| Crystal | Space group | System | Method | Remark | log₁₀(N_vac/N_host) for a trapped N fraction of 0.5 at T = 100 °C | log₁₀(N_vac/N_host) for a trapped N fraction of 0.5 at T = 400 °C | log₁₀(N_vac/N_host) for a trapped N fraction of 0.5 at T = 800 °C |
|---|---|---|---|---|---|---|---|
| TiSi2 | Cmcm | N trapped at a vacancy of Ti | r2SCAN+rVV10 on rescaled r2SCAN geometries | not checked against measurements | -15.2 | -8.8 | -5.8 |